r²SCAN run on Nb2CuTe4 (space group C2/m) finished: formation enthalpy = -0.4 eV/atom
r²SCAN run on Cu3Nb4 (space group P6/mmm) finished: elastic stiffness constant C11 = 270 GPa, elastic stiffness constant C12 = 165 GPa, elastic stiffness constant C13 = 99.8 GPa, elastic stiffness constant C33 = 353 GPa, elastic stiffness constant C44 = 72.3 GPa
r²SCAN run on NiMgCa2Ba (space group P4/mmm) finished: reflectance at 450 nm = 50 %, reflectance at 550 nm = 54 %, reflectance at 633 nm = 55 %, reflectance at 650 nm = 55 %
r²SCAN run on ZnRh2W (space group P4/mmm) finished: Drude plasma energy ħΩ_p = 6.49 eV, rms Fermi velocity ⟨v_F²⟩^(1/2) = 6.75 ×10⁵ m/s, ρλ = 8.14 ×10⁻¹⁶ Ω m², ω_p,min = 6.18 eV, ħω_p (max) = 6.64 eV, resistivity–mean free path product along the best axis = 7.59 ×10⁻¹⁶ Ω m²
r2SCAN+rVV10 run on La2CaTe4 (space group I-42d) finished: splitting of the top two valence bands = 0.00 eV
r²SCAN run on cubic double perovskite WCaSr2O6 finished: position of the highest-frequency peak in the oxygen NQR spectrum = 0.239 MHz
r2SCAN+rVV10 run on MgBaK2Sb2 (space group Pmc2_1) finished: formation enthalpy = -0.9 eV/atom
r2SCAN+rVV10 run on Na3(NO3)(SO4)·H2O (space group P2_1/m) finished: hole effective mass along the a axis = 18 m0, m_h* along b = 22 m0